First-principles data

Rh (space group Fm-3m, cubic), free-standing [100] NW (diameter 0.64 nm), 9-atom repeat unit
functional: PBEsol on rescaled r²SCAN geometries
remark: functionals differ widely on its moments
g(E_F), electronic density of states per atom at the Fermi level: 1.99 states/(eV atom)

single-silanol-terminated (101) surface of α-cristobalite SiO2 with a hydroxyl density of 4.9 nm⁻², etch step (*O)3Si(SH) + HCl(g) → (*O)3SiCl + H2S(g) (HCl replacing SH), 1.63 nm² slab model
functional: r²SCAN+rVV10
remark: this method missed its lab check on barriers; a higher saddle may lie on the way; a lower path may exist; the saddle covers only a later part of the step
E_a (from the adsorbed state): 1.24 eV
E_TS (relative to separated reactants): 0.88 eV
overall E_a (max. rise from any state to a later one, incl. desorption): 1.24 eV

H at the Σ5 [001] symmetric tilt grain boundary with (210) boundary plane in fcc Cu, interstitial occupancy, solute areal density of 1.17×10¹⁴ cm⁻²
functional: DFT-r2SCAN
minimum H-Cu distance: 1.82 Å
hydrogen solute charge by Bader partitioning: -0.29 e
extra boundary-normal displacement of the grains compared with the clean boundary (positive = expansion): 0.03 Å

gaseous SiMe3(CF3), name: trimethyl(trifluoromethyl)silane
functional: ωB97X-D3(BJ)
Hirshfeld charge of the silicon atom: 0.38 e
net charge on each methyl ligand from Hirshfeld population analysis: -0.06 e
Hirshfeld charge q(CF₃): -0.18 e

bare Ru(0001) surface, Ru atom (in C10H9Ru; bonded to 8 C, and to 3 Ru of the surface) of reacted RuCp2 (split into C10H9Ru (on Ru) and H (on Ru)), θ = 0.99 nm⁻²
functional: PBEsol ΔSCF on r²SCAN+rVV10 geometries
remark: not checked against measurements; other products may be lower; less sure for a transition metal in a compound
core-level Ru 3d5/2 binding-energy shift (relative to Ru bonded to 10 C in gaseous RuCp2, after adding the adsorbate-free surface's work function): -0.50 eV

the reaction Al(N(CH3)2)F2* → Al(N(CH3)2)F* + F* on Al/Ir-terminated IrAl(110)
functional: optB88-vdW//rev-vdW-DF2
remark: this method puts whole depositions too far uphill
ΔE_rxn (species adsorbed separately): 0.75 eV

pair of neutral Zr and Cd atoms in vacuum, collision: head-on, energy: CM frame, electronic state: lowest found
functional: scalar-relativistic r²SCAN
remark: not checked against measurements; r2SCAN's free Zr atom has a configuration that isn't the lowest in CCSD(T)
minimum approach distance at an energy of 1 eV: 2.269 Å
minimum approach distance at an energy of 3 eV: 2.071 Å
minimum approach distance at an energy of 10 eV: 1.781 Å
minimum approach distance at an energy of 30 eV: 1.490 Å
minimum approach distance at an energy of 100 eV: 1.179 Å

SiH3⁻ formation from gaseous Si2H5(NiPr2) by electron-induced ion-pair dissociation, leaving SiH2(NiPr2)⁺, parent molecule: (diisopropylamino)disilane
functional: CCSD(T)//ωB97X-D3(BJ)
remark: not checked against measurements
reaction threshold energy from thermochemistry at 0 K: 7.72 eV

gas-phase EI fragmentation InHI + e⁻ → [InH]⁺ + I + 2e⁻
functional: B2GP-PLYP-D3(BJ)//ωB97X-D3(BJ)
remark: not checked against measurements
reaction threshold energy from thermochemistry at 0 K: 9.60 eV

a-HfO2 on a-InGa3Zn2O8, In atom (bonded to 5 O at 2.04 to 2.27 Å; 2.3 Å from the defect's centre; 3.4 Å into the amorphous InGa3Zn2O8 from the interface) at an O vacancy (charge +2; 4.1 Å into the amorphous InGa3Zn2O8 from the interface) in a stack
functional: PBEsol ΔSCF on HSE06 geometries
remark: atoms' shifts narrowly missed their lab check; one small model of the interface; includes a wider rearrangement of the stack; atoms move off their sites
In 3d core-level shift relative to the same atom in the defect-free structure: 0.94 eV
ΔE_B^initial(In 3d) vs. the same atom without the defect: 0.99 eV
final-state contribution to the In 3d core-level shift relative to the same atom without the defect: -0.05 eV

one silver atom on an unsupported 1H-phase WSe2 monolayer with one selenium vacancy on the upper side
functional: rev-vdW-DF2 on r²SCAN+rVV10 geometries
remark: not checked against measurements
energy barrier for penetration through the sheet from above, measured from the landing site: 5.42 eV
activation energy for passing through the sheet from below, starting from the landing site: 3.93 eV

Cu on Mo's site in amorphous Mo2C, mean over sites
functional: DFT-r2SCAN
remark: not checked against measurements; a learned potential made the glass; sites were chosen for an easy hop of the host's atom
binding energy to a neighboring Mo vacancy (positive = attractive): 0.23 eV

amorphous Si3N4 surface terminated with 4.3 NH2 and 4.3 NH per nm², etch step (*N)SiF3 + HCl(g) → *NH + SiClF3(g) (HCl breaking the last Si-N back bond; once the site has reacted with 2 HF), scission of the 1.67 Å bond at the Si with starting bonds Si-F 1.58, 1.58, 1.58 Å and Si-N 1.67 Å, in-plane cell area 1.16 nm²
functional: transition-state theory on r²SCAN+rVV10
remark: this method missed its lab check on barriers; its edge-sharing tetrahedra may be unusually reactive; one patch of a glass that a learned potential made; one site of one small amorphous model; the surface is metastable, as it has a lower form
log₁₀ of the barrier-crossing rate (s⁻¹ per free site) from the gas phase at 25 °C and 1 Torr: -5.8
log₁₀ of the barrier-crossing rate (s⁻¹ per free site) from the gas phase at 250 °C and 1 Torr: -2.5
log₁₀ of the barrier-crossing rate (s⁻¹ per free site) from the gas phase at 600 °C and 1 Torr: -0.7
log10(k/s⁻¹) for barrier crossing from the adsorbed state at 25 °C: -0.8
log10(k/s⁻¹) for barrier crossing from the adsorbed state at 250 °C: 4.2
log10(k/s⁻¹) for barrier crossing from the adsorbed state at 600 °C: 6.8

MoOCl4(a) → MoOCl3(a) + Cl(a) on Si-terminated t-MoSi2(112) predosed to a coverage of 12.1 O atoms/nm², lateral cell area: 1.24 nm²
functional: RPBE//rev-vdW-DF2
remark: the layer has a lower arrangement that the search missed; the surface itself rearranges; may include a further rebuilding of the surface; it binds differently on the clean surface; the top lies below the separated reactants or products
coverage-induced shift of the transition-state energy from its clean-surface value, both relative to the gas phase: 0.90 eV

H/Ge(110) surface, H-covered everywhere but the reaction site, reaction Si2H5* → SiH* + SiH4(g) (elimination from an adsorbed fragment; the group's SiH3 leaves with one of its own H atoms) at two bonded surface atoms (Ge-Si2H5 and Ge-H), lateral cell area of 1.36 nm²
functional: rev-vdW-DF2//r²SCAN+rVV10
remark: not checked against measurements
energy of reaction to the separated products: 1.65 eV
reaction energy, final state = products on the surface before desorption: 1.46 eV
desorption energy of the gas-phase product: 0.19 eV

diamond cubic Si (space group Fd-3m), Sb on Si's site next to a vacancy of Si, charge 0, spin 1/2, about Cs symmetry, nucleus: Si with 4 Si at 2.35 to 2.36 Å, 3.83 Å from the atom with the most spin, mean of 2 alike
functional: DD-PBE0 on HSE06 geometries
remark: the ground state is unsure
site spin magnetisation (Voronoi-cell integration): 0.035 electrons

hydroxylated m-ZrO2(-111) with 4.5 bridging OH/nm², reaction O-H* + Hf(NEtMe)4 → O-Hf(NEtMe)3* + HNEtMe (Hf(NEtMe)4 = tetrakis(ethylmethylamido)hafnium), slab cell with a surface area of 1.33 nm²
functional: r²SCAN+rVV10
length of the new Hf-O bond in the product: 1.91 Å

glassy In2O3, O atom (bonded to 4 In at 2.08 to 2.41 Å), pristine, quenched model 4
functional: LAK on r²SCAN geometries
remark: such values missed their lab check; a learned potential made the glass
¹⁷O quadrupole coupling constant (C_Q): -2.81 MHz

anatase TiO2 co-doped with 1 Sc substituting for Ti and 1 interstitial Li per 8 formula units, lowest arrangement found, stress-free, space group Cmm2, the ideal anatase cell's axes a ≤ b, single domain at 0 K and fixed strain
functional: DFT (LDA)
remark: the same calculation in r2SCAN+rVV10 missed its lab check; functionals disagree over twofold along one direction; functionals give different space groups; the cell is polar, so this may be a frozen ferroelectric's response
smallest eigenvalue of the static dielectric tensor: 23.5
median eigenvalue of the static permittivity tensor ε_s: 112
ε_static (largest eigenvalue): 164

bare W(100), one impact of a neutral 15 eV He atom, incident along the normal, on a line that passes 0.70 Å from W at the top and 1.57 Å from W 1.5 Å below the top, slab at 0 K, depths below the host's highest atom, negative above it
functional: r²SCAN molecular dynamics
remark: one trajectory, not a mean
substrate kinetic energy E_k at 16.6 fs: 0.58 eV
substrate kinetic energy E_k at 24.4 fs: 0.55 eV
substrate kinetic energy E_k at 32 fs: 0.46 eV
substrate kinetic energy E_k at 42 fs: 0.33 eV
substrate kinetic energy E_k at 49.4 fs: 0.25 eV
substrate kinetic energy E_k at 89.4 fs: 0.24 eV

GaAs (space group F-43m, cubic), periodically ordered alloy containing 1 Mg_Ga per 8 Ga lattice sites, Ga7MgAs8 (F-43m), uncharged cell, pure shear stress on (111) along [11-2], other stresses zero
functional: DFT-r2SCAN
strain along the plane normal under 1.4% shear: 0.0 %
strain along the plane normal under 3.5% shear: 0.0 %
strain along the plane normal under 7% shear: -0.1 %
strain along the plane normal under 10.5% shear: -0.1 %
strain along the plane normal under 14% shear: -0.2 %
strain along the plane normal under 17.5% shear: -0.3 %

amorphous indium gallium zinc oxide with an atomic ratio of In:Ga:Zn = 3:2:1, O atom (bonded to 1 In, 2 Ga and 1 Zn; 2.89 Å from the defect) at an O vacancy holding one H (charge -1; as H on metal; the missing O was bonded to 2 In and 2 Ga; nearest metals In at 2.0 Å, In at 2.3 Å, Ga at 2.3 Å, Ga at 2.3 Å and In at 2.9 Å)
functional: DFT-r2SCAN
remark: not checked against measurements; a learned potential made the glass; it may ionize in a larger cell; metals trap two of the electrons, and in HSE06 such forms are almost never as stable as charge +1; without the cell's charged background, about 0.2 eV higher per unit of positive charge; with the core hole its sign may differ
initial-state oxygen 1s core-electron binding energy minus its mean value in the film without defects: -0.59 eV
O 1s BE shift (initial state only, same atom, defective minus pristine): 0.00 eV

amorphous In-Ga-Zn oxide (In:Ga:Zn = 10:1:1), In atom (neighbours O at 2.06, 2.15, 2.20 and 2.23 Å; H at 1.93 Å; nearest metal Zn at 2.95 Å; 1.87 Å from the defect) at an O vacancy holding two H (charge +2; as one H on metal and a hydroxyl; the missing O was bonded to 3 In and 1 Zn; nearest metals In at 1.9 Å, In at 2.3 Å, Zn at 2.6 Å, In at 2.8 Å and In at 3.4 Å)
functional: HSE06 on r²SCAN geometries
remark: such values missed their lab check, which had only other elements; a learned potential made the glass
¹¹⁵In nuclear quadrupole coupling constant (C_Q): 303 MHz
quadrupolar asymmetry parameter η_Q: 0.41

CH3Br adsorbed on the (110) facet of Al3Ti with Al as the terminating layer
functional: r²SCAN+rVV10//rev-vdW-DF2
remark: the same calculation in rev-vdW-DF2 missed its lab check on binding energies
harmonic-oscillator adsorption free energy at 10 Pa, 200 °C: 0.68 eV
harmonic-oscillator adsorption free energy at 10 Pa, 300 °C: 0.89 eV
harmonic-oscillator adsorption free energy at 10 Pa, 400 °C: 1.09 eV

amorphous In-Ga-Zn oxide (In:Ga:Zn = 2:1:1), In atom (bonded to 5 O; 3.72 Å from the defect) at an O vacancy holding one H (charge +1; as H on metal; the missing O was bonded to 2 Ga and 1 Zn; nearest metals Ga at 1.8 Å, Zn at 1.9 Å, Ga at 2.6 Å, Ga at 2.7 Å and Ga at 3.7 Å)
functional: HSE06 on r²SCAN geometries
remark: such values missed their lab check, which had only other elements; a learned potential made the glass
¹¹⁵In nuclear quadrupole coupling constant (C_Q): 127 MHz

SiO2 on 4H-SiC(11-20), C atom (bonded to 4 Si at 1.83 to 1.91 Å; 1.9 Å from the defect's centre; 2.3 Å into the 4H-SiC from the interface) at a Si dangling bond (backed by three C) (charge -1; 0.6 Å into the 4H-SiC from the interface) in a stack
functional: r²SCAN ΔSCF on HSE06 geometries
remark: atoms' shifts narrowly missed their lab check; one small model of the interface
C 1s core-level shift relative to the same atom in the defect-free structure: -1.00 eV

TiO2(001) (anatase, hydroxylated, terminal OH at 4.7 nm⁻²), surface O atom (bonded to Ti, and to Ti of the adsorbate; level with the adsorbate-free surface's top heavy atom) beside the adsorbed product of the step O-Ti(NMe2)3* + H2O → O-Ti(NMe2)2(OH)* + HNMe2 (earlier: Ti(NMe2)4 binds at O-H and loses NMe2 as HNMe2), θ = 0.78 nm⁻²
functional: HSE06 ΔSCF on r²SCAN+rVV10 geometries
remark: its lab check passed, but had no case like this; the real surface's full reconstruction is left out; the product may have lower forms
O 1s core-level binding energy (CLBE, from the surface's pre-adsorption vacuum level, aligned to one measured peak): 535.34 eV
O 1s core-level shift with respect to the substrate line: -0.42 eV

2×1 H/Ge(001) surface with one P atom dimerized with the first atom, reaction H* + H* → H2(g) (recombinative desorption) at neighbouring atoms of two dimers in one row (Ge-H and Ge-H), P not H-terminated, 2.56 nm² slab cell
functional: transition-state theory on RPBE//r²SCAN+rVV10
remark: r2SCAN+rVV10 missed its lab check on barriers
log10(k/s⁻¹) at 300 °C: 1.5
log10(k/s⁻¹) at 400 °C: 3.3
log10(k/s⁻¹) at 500 °C: 4.6

the reaction CH3C(CH3)C(CH3)CH3* → CH3C(CH2)C(CH3)CH3* + H* on Ru/Si-terminated CsCl-type RuSi(110)
functional: RPBE//rev-vdW-DF2
remark: the reactant is unbound in this method, so this means little
activation energy from the adsorbed reactant: 0.96 eV

polar orthorhombic (Pca21) Hf0.5Zr0.5O2 with La on 18.8% of the cation sites and compensating vacancies on 4.69% of the O sites, stress-free, one quasi-random Hf13Zr13La6O61 cell
functional: DFT (LDA)
remark: not checked against measurements; the polar phase is strongly distorted
calculated E_gap (counting any defect levels): 3.71 eV

reaction Mo(N(CH3)2)4* → Mo(CH3NCH2)(N(CH3)2)3* + H* on Mo(110)
functional: harmonic transition-state theory on r²SCAN+rVV10//rev-vdW-DF2
remark: the same calculation in rev-vdW-DF2 missed its lab check on barriers
log10 of the rate constant of the forward reaction in s⁻¹ at 200 °C: 9.6
log10 of the rate constant of the forward reaction in s⁻¹ at 300 °C: 10.2
log10 of the rate constant of the forward reaction in s⁻¹ at 400 °C: 10.6
log10 k_b (s⁻¹ per site, unit coverages) at 300 °C: -2.7
log10 of the reaction probability per gas-surface collision at 300 °C: 0.0

the reaction CH2C(N)N* → CH2CN* + N* on Ni/Si-terminated NiSi(111)
functional: rev-vdW-DF2
remark: not checked against measurements
ΔE_rxn (species adsorbed separately): 0.01 eV